Simulation summary

| compound | space group | case | experimental value | theory | remark | result |
|---|---|---|---|---|---|---|
| monoclinic YSbS3 | No. 14 | - | - | r2SCAN+rVV10 | - | volumetric mass density 4.10 g/cm3; decomposition energy ΔEd (compound minus competing phases) 79 meV atom⁻¹; E_coh per atom 4.57 eV atom⁻¹ |
| Ti5Hg2C3 | R-3m | (0001) surface | - | r2SCAN | - | surface energy σ 1.70 J m⁻² |
| Zr3AlO | Cmcm | - | - | r2SCAN+rVV10 | - | magnetic moment 0.00 μB/atom |
| tetragonal Pr2Ni3P4 | No. 115 | (112) surface, ISPIN = 1 | - | r2SCAN | - | work function 3.76 eV |
| hexagonal BaPtAu | No. 187 | neutral Au monovacancy (V(Au)) | - | r2SCAN | - | change in total cell magnetization due to one vacancy 0.00 μB |
| tetragonal LiNi2P2 | No. 139 | - | - | r2SCAN | - | E_f -0.65 eV atom⁻¹ |
| rhombohedral BaPb2Bi2 | No. 166 | - | - | r2SCAN | - | magnetic moment 0.00 μB/atom |
| hexagonal LaVGe3 | No. 194 | - | - | r2SCAN+rVV10 | - | degree of elongation of the equilibrium particle shape 1.01; ECS flatness 1; average surface energy of the equilibrium crystal shape 1.48 J m⁻²; energy of formation for a particle 5 nanometres in size -0.445 eV atom⁻¹; sphericity of the equilibrium crystal shape 0.98 |
| Ag2CdSnSe3S | Pc | - | - | r2SCAN+rVV10 | - | compression modulus 50 GPa |
| Ca2CuO2Br2 | I4/mmm | - | - | r2SCAN+rVV10 | - | degree of elongation of the equilibrium particle shape 1; ECS flatness 5.57; fractional area of the dominant set of symmetry-equivalent faces on the Wulff polyhedron 72 %; average surface energy of the equilibrium crystal shape 0.35 J m⁻²; energy of formation for a particle 5 nanometres in size -2.121 eV atom⁻¹; relative area of the {001} form in the equilibrium morphology 71.7 % |
| Nb4CoGe | P4/mcc | - | - | r2SCAN | - | compression modulus 194 GPa |
| hexagonal BaHf3N4 | No. 194 | - | - | r2SCAN | - | volumetric mass density 11.24 g/cm3; decomposition energy ΔEd (compound minus competing phases) 64 meV atom⁻¹; E_coh per atom 6.72 eV atom⁻¹; D(EF) 0.25 per eV per atom |
| trigonal Ba3Bi2RuO9 | No. 165 | - | - | HSE06 | - | calculated electronic band gap 0.00 eV |
| NaYTe4 | P4/nbm | - | - | r2SCAN | - | magnetic moment 0.00 μB/atom |
| hexagonal LaPd2In | No. 194 | (11-20) surface | - | r2SCAN | - | surface energy σ 1.09 J m⁻² |
| SrCa3O4 | Pm-3m | - | - | r2SCAN, without spin-orbit coupling, over all directions | - | electron effective mass m* 0.57 m_e |
| Ta4Nb8O28ClF3 | Cmmm | - | - | HSE06 | - | calculated electronic band gap 3.30 eV |
| monoclinic SnBr4 | No. 14 | - | - | r2SCAN+rVV10 | - | magnetic moment 0.00 μB/atom |
| tetragonal Ag2CdGeSe4 | No. 82 | - | - | r2SCAN+rVV10 | - | volumetric mass density 5.72 g/cm3; decomposition energy ΔEd (compound minus competing phases) 11 meV atom⁻¹; E_coh per atom 3.16 eV atom⁻¹ |
| AlGeSe3 | P-31m | - | - | r2SCAN | - | volumetric mass density 4.53 g/cm3; decomposition energy ΔEd (compound minus competing phases) 21 meV atom⁻¹; E_coh per atom 3.64 eV atom⁻¹ |
| cubic Ta3Re | No. 225 | (111) surface | - | r2SCAN | - | surface energy σ 3.28 J m⁻² |
| tetragonal Ta11Cr4 | No. 136 | - | - | r2SCAN | - | E_f 0.06 eV atom⁻¹ |
| inverse spinel Zn2SnO4 | No. 74 | Mg in an interstitial position (Mg(i)) | - | r2SCAN | - | difference in total cell magnetic moment (with minus without one interstitial Mg atom) 0.00 μB |
| triclinic CaGe2O5 | - | - | - | G0W0@r2SCAN (with r2SCAN's spin-orbit coupling added) | - | calculated lowest direct energy gap at the G0W0 level including spin–orbit interaction 5.51 eV; calculated Eg,dir − Eg (G0W0+SOC) 0.04 eV |
| trigonal ScCl3 | No. 162 | - | ScCl3 (R-3): cohesive energy 4.45 eV per atom (heats of formation); ScCl3 (rhombohedral, R-3): density 2.39 g/cm³ (298 K, X-ray density) | r2SCAN | - | volumetric mass density 2.28 g/cm3; E_coh per atom 4.42 eV atom⁻¹ |
| orthorhombic Sc4Sb3Se | No. 65 | (010) surface | - | r2SCAN | on the Sc2SbSe side of (010), N next to Sc, H to Sb and Sc | r2SCAN final-state (FS) energy of NH3 split into neighbouring adsorbates 0.50 eV |
| Ba3CaZn2 | P4mm | - | - | r2SCAN+rVV10 | - | volume per atom 39.1 Å³ per atom |
| orthorhombic Ni8ZnSi2 | No. 71 | (100) surface, ISPIN = 1 | - | r2SCAN | - | surface energy σ 2.22 J m⁻² |
| tetragonal Zr2Si | No. 140 | - | - | RPBE | +1.72 eV and +1.54 eV on other faces | RPBE adsorption energy of H relative to that of Cl 1.29 eV |
| tetragonal MgPd6Sn | No. 123 | (201) surface, sites: 1 | - | the study of adsorption in the RPA (on RPBE's orbitals and r2SCAN's structures) | - | RPA adsorption energy of C 2.22 eV |
| SmRhBi | Pnma | - | - | r2SCAN+rVV10 | 4f levels left out | calculated electronic band gap 0.00 eV |
| monoclinic Cd8Si8Sb15N | No. 5 | - | - | HSEsol | - | magnetic moment 0.00 μB/atom |